Calculated properties

transition-state theory on optB88-vdW//r²SCAN+rVV10 (no better than guessing on published processes) run on bare Ru(0001) versus α-cristobalite SiO2(101) with 4.9 Cl per nm², initial uptake of tricarbonyl(trimethylenemethane)ruthenium after the inhibitor (dimethylamino)trimethylsilane (100 Pa; a full layer wherever it stays), precursor at 10 Pa (remark: r2SCAN+rVV10 missed its lab check on sticking probabilities; first steps on ideal surfaces, not a film's selectivity; this approach missed its lab check on selectivity; uptake on Ru(0001) is rough) finished: log10 of the uptake rate on Ru(0001) over that on chlorinated cristobalite (150 °C) = 3.3, log10 of the uptake rate on Ru(0001) over that on chlorinated cristobalite (250 °C) = 2.2, log10 of the uptake rate on Ru(0001) over that on chlorinated cristobalite (350 °C) = 1.5